Simulation summary

Mo/o-Hf0.5Zr0.5O2/Mo stack in short circuit ((001)-oriented Pca2_1 film, (110)-oriented metal), 8 cation planes thick, ordered alloy, bcc Mo strained to fit the film, abrupt single-domain model, polarization counted from cubic fluorite, with V in place of all the outermost cations and 1/2 O added for each outermost cation at its top interface, at the top electrode | PBEsol on r²SCAN+rVV10 geometries (remark: the same calculation in r2SCAN+rVV10 missed its lab check; sensitive to spin; includes any change in the interface's bonding) | ΔΦB for electrons (P away from electrode − P toward electrode): -0.09 eV
shorted capacitor of wurtzite Al0.67Sc0.33N (0001) on Pt(111) and under W-ended WN(0001), 8 cation planes thick, ordered alloy with zigzag chains of the rarer cation, fcc Pt and NiAs-type WN strained to fit the film, abrupt single-domain model, at the bottom electrode | spin-polarized r²SCAN+rVV10 on geometries relaxed without spin (remark: the same calculation in r2SCAN+rVV10 missed its lab check; includes any change in the interface's bonding) | ΔΦB for electrons (P away from electrode − P toward electrode): -0.42 eV
short-circuited ZrB2(0001)/Al0.75Y0.25N(0001)/ZrB2(0001) capacitor with a wurtzite film and B-terminated electrodes, abrupt-interface single-domain slab with 8 cation planes, minority cations forming ordered zigzag chains, film lattice imposed in plane on AlB2-type ZrB2 | LDA on r²SCAN+rVV10 geometries (remark: the same calculation in r2SCAN+rVV10 missed its lab check; the electrode is strained by up to 5.6%; includes any change in the interface's bonding) | ΔΦB for electrons (P away from electrode − P toward electrode): -0.94 eV
W/o-HfO2/W stack in short circuit ((001)-oriented Pca2_1 film, (110)-oriented metal), 8 cation planes thick, bcc W strained to fit the film, abrupt single-domain model, polarization counted from cubic fluorite, with 1/2 O removed and 1/2 N added for each outermost cation at its top interface, at the bottom electrode | LDA on r²SCAN+rVV10 geometries (remark: the same calculation in r2SCAN+rVV10 missed its lab check; includes any change in the interface's bonding) | ΔΦB for electrons (P away from electrode − P toward electrode): -0.58 eV
a shorted capacitor of polar (Pca21) Hf0.5Zr0.5O2 (001) between Si-ended CoSi2(001) electrodes, 12 cation planes thick, ordered alloy, fluorite-type CoSi2 strained to fit the film, abrupt single-domain model, polarization counted from cubic fluorite | r²SCAN+rVV10 (remark: this method missed its lab check; the electrode is strained by up to 5.1%; includes any change in the interface's bonding) | ΔΦB for electrons (P away from electrode − P toward electrode): -0.01 eV | screening length λ_eff: -0.001 Å
a shorted capacitor of wurtzite AlN (0001) between Ru(0001) electrodes, 8 cation planes thick, hcp Ru strained to fit the film, abrupt single-domain model, with 1/3 N removed for each outermost cation at its top interface, at the top electrode | LDA on r²SCAN+rVV10 geometries (remark: the same calculation in r2SCAN+rVV10 missed its lab check; a band edge may be pinned at the Fermi level; includes any change in the interface's bonding) | ΔΦB for electrons (P away from electrode − P toward electrode): 1.78 eV
a shorted capacitor of polar (Pca21) HfO2 (111) between Cr(111) electrodes, 6 cation planes thick, bcc Cr strained to fit the film, abrupt single-domain model, polarization counted from cubic fluorite | PBEsol on r²SCAN+rVV10 geometries (remark: the same calculation in r2SCAN+rVV10 missed its lab check; the electrode is strained by up to 5.6%; sensitive to spin; includes any change in the interface's bonding) | ΔΦB for electrons (P away from electrode − P toward electrode): -0.41 eV